Simulation summary

| Compound | Space group | Theory | Result |
|---|---|---|---|
| orthorhombic InCoAc<sub>6</sub>Ge | No. 71 | r²SCAN | largest local moment 1.47 μB; magnetization 0.00 T; abs(P(E<sub>F</sub>)) 0.0 %; energy change from FM to the most stable non-FM ordering -7 meV per magnetic atom |
| monoclinic Na<sub>2</sub>OH<sub>6</sub>F<sub>6</sub> | No. 14 | HSE06+D3 | E<sub>form</sub> -1.93 eV per atom |
| rhombohedral SnAl<sub>2</sub>As<sub>2</sub>Se | No. 160 | r²SCAN | D<sub>calc</sub> 4.51 g/cm3; energy relative to competing phases 92 meV atom⁻¹; cohesive energy 3.61 eV per atom |
| monoclinic CrLuCaO<sub>4</sub> | No. 7 | r2SCAN+U | cell volume per atom 12.1 Å^3/atom |